First-principles data

HSE06 predicts that the Si-O pair (Si_Hf–O_i) in ferroelectric orthorhombic HfO2 (charge +1, spin 1/2, about C1 symmetry) (remark: the electron may be partly the host's own) has a combined contribution of all hafnium atoms to the net spin magnetisation of 0.01 electrons, a combined contribution of all oxygen atoms to the net spin magnetisation of 1.00 electrons and a combined contribution of all silicon atoms to the net spin magnetisation of -0.01 electrons.